{"formula": "P63/mmc Ta2AlC(0001) on P63mc GaN(10-10)", "xc": "r2SCAN+rVV10", "d_min (film–substrate) [angstrom]": 2.07, "interfacial dipole shift [eV]": 0.723}
{"formula": "BaTe2(100)/BaMg2Bi2(10-11) heterostructure", "xc": "r2SCAN+rVV10 with HSE06 band edges", "valence band offset of BaTe2 with respect to BaMg2Bi2 [eV]": -0.660, "conduction band offset of BaTe2 with respect to BaMg2Bi2 [eV]": -0.150}
{"formula": "P63/mmc Zr3Al3C5(0001) on F-43m BP(111)B", "xc": "r2SCAN+rVV10", "remark": "this method failed a lab check: work of separation", "ideal work of separation (W_sep) [J/m^2]": 3.19}
{"formula": "monolayer α-In2Se3 (octahedral In down) on VS2", "xc": "r2SCAN+rVV10", "unrelaxed interfacial cleavage energy [J/m^2]": 0.269, "vertical separation d_z at the interface [angstrom]": 3.29, "work function Φ of the contact [eV]": 5.68, "vacuum level with the sheet relative to that without it [eV]": -1.45}
{"formula": "Si2N2O(110)/IrF3(01-12) heterostructure", "xc": "r2SCAN+rVV10 with HSE06 band edges", "valence band offset of Si2N2O with respect to IrF3 [eV]": -0.837, "conduction band offset of Si2N2O with respect to IrF3 [eV]": 2.58}
{"formula": "zinc-blende GeSi", "sg": "No. 216", "case": "(111) face", "xc": "DFT (r2SCAN)", "remark": "may be polar", "γ_surf [J/m^2]": 1.59}
{"formula": "PtSeTe/WSi2N4 vdW heterojunction", "xc": "HSE06 with r2SCAN's spin-orbit shift", "computed E_g(WSi2N4) [eV]": 2.73, "computed E_g(PtSeTe) [eV]": 1.13}
{"formula": "GeI2/MoS2 vdW heterojunction", "xc": "r2SCAN+rVV10 with HSE06 band edges", "remark": "this method failed a lab check: barrier for holes", "valence band offset of MoS2 with respect to GeI2 [eV]": 0.0322}
{"formula": "CaO(100)/BaZrO3(100) junction", "xc": "r2SCAN+rVV10", "ideal work of separation (W_sep) [J/m^2]": 0.951, "d_min (film–substrate) [angstrom]": 2.24, "interfacial dipole shift [eV]": -1.05}
{"formula": "Sn(110)/TiTc(100) junction, lattice match 3", "xc": "r2SCAN+rVV10", "ideal work of separation (W_sep) [J/m^2]": 3.27, "d_min (film–substrate) [angstrom]": 2.67, "work function of Sn minus that of TiTc [eV]": 0.333}
{"formula": "CuAlTe2(110)/Li3NbO4(110) heterostructure", "xc": "r2SCAN+rVV10 with HSE06 band edges", "valence band offset of CuAlTe2 with respect to Li3NbO4 [eV]": 3.99, "conduction band offset of CuAlTe2 with respect to Li3NbO4 [eV]": 0.622}
{"formula": "Au(111)/Ba5Ta4O15(0001)", "xc": "r2SCAN+rVV10 with HSE06 band edges", "remark": "this method failed a lab check: a barrier's change between two metals on one substrate", "n-type Schottky barrier height [eV]": 2.25, "p-type Schottky barrier height [eV]": 2.10}